First-principles data

| Crystal | Space group | System | Theory | Remark | Result | experiment |
|---|---|---|---|---|---|---|
| AgCu₃Au₄Sn₄(010) surface | C2/m | slab thickness = 19.6 Å | HSE | doubtful: the k-mesh, or the interpolation on it, may be too coarse | density of states within about 0.2 eV of the Fermi energy 0.369 states/eV per atom | - |
| LaCrOSe₂ | C2/m | substitutional Pt impurity at the Cr site (Pt_Cr) (12-fold site), 1 in every 6 substituted | MS-PBEl | - | density of states within about 0.4 eV of the Fermi energy 0.152 states/eV per atom; spin polarization near the Fermi level 3.15 %; cell spin magnetic moment 15.58 Bohr magnetons; largest atomic spin magnetic moment 3.047 Bohr magnetons | - |
| In₃NP₂(110) surface | Cmc2₁ | slab thickness = 7.7 Å | vdW-DF-C09 | doubtful: it includes the strain energy of another functional's geometry | surface energy per unit area 0.8 J m⁻² | - |
| Pt₆Ni₅Si | Cmmm | - | GGA-PBEsol | - | lowest optical phonon frequency at Γ (imaginary shown as negative) 67.63 1/cm | - |
| Ir₂Cu₂S₅O | P1 | - | r²SCAN | - | mass density 7.059 g/cc; average nearest-neighbour interatomic distance 2.152 Å; cell parameter a 5.885 Å; cell length b 5.925 Å; c 5.990 Å; mean interatomic distance between oxygen and its 3 nearest neighbouring atoms 2.047 Å | - |
| 3R-MoS2 | R3m | As substituting for S (site 1 of 2), 5.56% As | HSE06+D3(BJ) | - | calculated maximum gap around the Fermi energy 0.877 eV; calculated E_LUMO − E_HOMO 0.000 eV | - |
| strontium orthosilicate (Sr₂SiO₄) | Fddd | (010) surface plane, slab thickness = 12.7 Å | HSE | - | calculated minimum direct band gap 3.837 eV | - |
| beta-indium monoselenide | - | - | DFT-LDA | - | m_h* (harmonic average over directions) 0.092 m₀ | InSe (γ, R3m): hole mass 0.17 m_e (along c, photoluminescence) |
| Ag₄Cu₃(001) surface | C2/m | slab thickness = 7.5 Å | HSE | doubtful: it includes the strain energy of another functional's geometry | surface energy per unit area 0.9 J m⁻² | - |
| SrIrZnSn | R3m | In substituting for Sn, 1 in 8 | GGA-PBEsol | - | substitution energy E_sub 0.5 eV | - |
| Zr₃S₂Te₄ | P3m1 | substitutional Bi impurity at the Zr site (Bi_Zr) (site 2 of 3), 1 in every 12 substituted | rev-vdW-DF2 | - | density of states within about 0.4 eV of the Fermi energy 0.304 states/eV per atom | - |
| Ti₅Zn₄Al(110) surface | P4/mmm | slab thickness = 5.9 Å | HSE | doubtful | workfunction 3.9 eV | - |
| AlOCl | - | neutral Cl vacancy in a sheet, 24-atom cell | DFT-LDA | doubtful | ionization potential 5.7 eV | - |
| Pd₂SeS₃ | Pc | two-dimensional crystal, 2L | r²SCAN | - | CBM depth below vacuum 4.7 eV | - |
| LiFeCl₄ | I-4 | substitutional Pb impurity at the Li site (Pb_Li), 1 in every 5 substituted | r²SCAN | - | cell spin magnetic moment 24 Bohr magnetons; largest atomic spin magnetic moment 3.902 Bohr magnetons | - |
| CoPd | Pmma | - | GGA-PBEsol | - | mass density 10.83 g/cc; average nearest-neighbour interatomic distance 2.560 Å; mean interatomic distance between cobalt and its 12 nearest neighbouring atoms 2.610 Å; mean interatomic distance between palladium and its 12 nearest neighbouring atoms 2.625 Å | - |
| YPd2Al3 | P6/mmm | - | GGA-PBEsol | - | density of states within about 0.4 eV of the Fermi energy 0.412 states/eV per atom | - |
| Y₃Sc₄AlN₈ | P2 | neutral Sc-on-Y antisite defect (Sc_Y) (site 3 of 3), 32-atom host supercell | TPSSh | - | calculated maximum gap around the Fermi energy 0.830 eV; calculated E_LUMO − E_HOMO 0.830 eV | - |
| ZrWMoS6 | Cm | - | HSE06+D3 | - | mean interlayer d-spacing 6.216 Å | - |
| ditungsten trioxide (W₂O₃) | R-3c | - | r²SCAN | - | formation energy -1.7 eV per atom | - |
| Ti₃Ir₂Zn₃(10-10) surface | P-62m | slab thickness = 12.0 Å | rev-vdW-DF2 | - | workfunction 4.3 eV | - |
| Ag₅Cu(110) surface | P4/mmm | slab thickness = 8.1 Å | SOGGA | doubtful | density of states within about 0.2 eV of the Fermi energy 0.302 states/eV per atom | - |
| Sc₂Rh₄ZnSn(10-10) surface | R-3m | slab thickness = 6.4 Å | PET-OMat-S (machine-learned potential) | - | surface energy per unit area 1.7 J m⁻² | - |
| tricobalt boride (Co₃B) | I-42m | - | GGA-PBEsol | - | formation energy -0.2 eV per atom | - |
| Ni₄AlGe | Pmc2₁ | neutral Ni-site vacancy (V_Ni) (next to 3 Al, 2 Ge and 8 Ni), 24-atom host supercell | GGA-PBEsol | - | density of states within about 0.4 eV of the Fermi energy 0.535 states/eV per atom | - |
| MgY₂Se₃(001) surface | I4/mmm | slab thickness = 8.6 Å | HSE12s | doubtful: it includes the strain energy of another functional's geometry | surface energy per unit area 0.8 J m⁻² | - |
| Sc2Se | P63/mmc | Ta substituting for Sc, 1 in 16 | HSE | doubtful: the cells may differ in a second way, such as a distortion that only some of them made, so their differences needn't come from the stated change | substitution energy E_sub 1.1 eV | - |
| potassium trifluorostannate(II) (KSnF₃) | R-3 | (10-11) surface plane, slab thickness = 21.4 Å | HISS | - | CBM depth below vacuum 1.0 eV | - |
| silicon dioxide (SiO₂) | P1 | substitutional Nb impurity at the Si site (Nb_Si) (site 2 of 4), doped with 25% niobium | GGA-PBEsol | doubtful: differences from other cells or methods may come from unequal k-meshes, smearings or other settings | largest atomic spin magnetic moment 0.404 Bohr magnetons | - |
| Ba8Sn3GeP8 | P1 | - | r²SCAN | - | ΔH_mix relative to Ba₂GeP₂ (P21/c) and Ba₂SnP₂ (P21/c) 4.596 meV/atom | - |
| Sc3Co2Zn3 | P31m | In substituting for Zn, 1 in 9 | GGA-PBEsol | - | density of states within about 0.4 eV of the Fermi energy 0.797 states/eV per atom | - |
| Ag₄Al₇(001) surface | C2/m | slab thickness = 19.7 Å | HSE | - | density of states within about 0.2 eV of the Fermi energy 0.276 states/eV per atom | - |